Calculated properties

With r2SCAN+D3(BJ), we obtain for the neutral sulfur self-interstitial in MoSeS (space group P3̄m1) (pure-element reservoirs, 36-atom supercell) a defect formation energy of 1.39 eV. Calculations on a neutral O vacancy (next to 2 Ta and 1 W) in WTaO4 (space group P-421m) (24-atom cell, from the pure elements) with revPBE (remark: doubtful: it includes the strain energy of another functional's geometry) yield a defect formation energy of 5.41 eV. Calculations on a neutral O vacancy (site 4 of 6) in CdZnO2 (space group Cm) (36-atom cell, from the pure elements) with PBE yield a defect formation energy of 2.84 eV. With PBEsol, we obtain for a neutral oxygen monovacancy (next to 1 Co, 2 Fe and 3 Li) in Li₃FeCo₂O₆ (space group C2/m) (pure-element reservoirs, 36-atom supercell) a defect formation energy of 3.18 eV. With PBE, we obtain for a neutral O interstitial in GeSb2Te4 (space group R3m) (28-atom cell, from the pure elements) (remark: doubtful: it includes the strain energy of another functional's geometry) a defect formation energy of -0.58 eV. Calculations on a neutral oxygen monovacancy (site 1 of 3) in Ti₃VO₈ (space group C2/m) (pure-element reservoirs, 36-atom supercell) with PBE (remark: doubtful: it includes the strain energy of another functional's geometry) yield a defect formation energy of 4.25 eV. With MACE-MPA-0 (machine-learned potential), we obtain for a neutral O vacancy (next to 2 Ga and 1 In) in InGa2AlO6 (space group Cm) (30-atom cell, from the pure elements) a defect formation energy of 3.42 eV. With PBE+D3(BJ), we obtain for a neutral arsenic monovacancy (site 2 of 2) in Al₄PAs₃ (space group Amm2) (pure-element reservoirs, 32-atom supercell) (remark: doubtful: it includes the strain energy of another functional's geometry) a defect formation energy of 4.01 eV. Calculations on a neutral Si-on-Ge antisite in Pt2GeSi (space group P4mm) (32-atom cell, from the pure elements) with MACE-MPA-0 (machine-learned potential) yield a defect formation energy of -0.56 eV. Calculations on a neutral scandium-on-indium antisite in Sc₃InN₄ (space group I4/mmm) (pure-element reservoirs, 32-atom supercell) with PBE (remark: doubtful: it includes the strain energy of another functional's geometry) yield a defect formation energy of -4.93 eV. With PET-MAD-S 1.6 (machine-learned potential), we obtain for a neutral germanium monovacancy in SnGeSe₄ (space group P3̄m1) (pure-element reservoirs, 36-atom supercell) (remark: doubtful: it includes the strain energy of another functional's geometry) a defect formation energy of 1.43 eV. Calculations on a neutral Sn-on-Ag antisite in Heusler LiAg2Sn (space group Fm-3m) (32-atom cell, from the pure elements) with PBEsol (remark: doubtful) yield a defect formation energy of 0.86 eV. Calculations on the neutral silicon self-interstitial in GeSi₇ (space group P4̄3m) (Si-rich case, periodic cell with 32 atoms) with PBE (remark: doubtful: it includes the strain energy of another functional's geometry) yield a defect formation energy of 3.86 eV. With PBE, we obtain for a neutral magnesium monovacancy in antifluorite Mg₂Sn (Sn-rich case, periodic cell with 24 atoms) (remark: doubtful) a defect formation energy of 0.85 eV. With PBE, we obtain for a neutral nitrogen monovacancy (site 8 of 8) in GeSi₅N₈ (space group Pm) (pure-element reservoirs, 28-atom supercell) (remark: doubtful) a defect formation energy of 4.25 eV. Calculations on a neutral yttrium-on-scandium antisite (site 3 of 3) in Y₂Sc₃AlN₆ (space group P3m1) (pure-element reservoirs, 36-atom supercell) with LDA yield a defect formation energy of 0.66 eV. Calculations on a neutral Ga interstitial in Al5GaNP2As3 (space group Cm) (36-atom cell, from the pure elements) with r2SCAN+SOC (remark: doubtful: it includes the strain energy of another functional's geometry) yield a defect formation energy of 1.57 eV. Calculations on a neutral O vacancy (3-fold site) in zabuyelite (Li2CO3) (space group C2/c) (36-atom cell, from the pure elements) with PBE+D3(BJ) (remark: doubtful: it includes the strain energy of another functional's geometry) yield a defect formation energy of 4.91 eV. With PBEsol, we obtain for a neutral sulfur-on-nickel antisite in NiS (space group P3̄m1) (Ni-rich case, periodic cell with 36 atoms) (remark: doubtful: it includes the strain energy of another functional's geometry) a defect formation energy of 3.14 eV. Calculations on a neutral W vacancy in WTaS4 (space group P-6m2) (24-atom cell, from the pure elements) with PBE+D3(BJ) yield a defect formation energy of 6.33 eV. Calculations on a neutral calcium monovacancy in Sr₂CaF₆ (space group P3̄m1) (pure-element reservoirs, 36-atom supercell) with LDA yield a defect formation energy of 14.65 eV. With r2SCAN, we obtain for a neutral Sb-on-Sc antisite in LaScSb (space group I4/mmm) (30-atom cell, from the pure elements) (remark: doubtful: it includes the strain energy of another functional's geometry) a defect formation energy of -0.23 eV. With LDA, we obtain for a neutral silicon monovacancy (site 1 of 2) in HfZrSi₂O₈ (space group I4̄m2) (pure-element reservoirs, 36-atom supercell) (remark: doubtful: it includes the strain energy of another functional's geometry) a defect formation energy of 15.66 eV. With r2SCAN, we obtain for a neutral indium monovacancy in Sc₂InN₃ (space group P3̄m1) (pure-element reservoirs, 48-atom supercell) a defect formation energy of 5.42 eV.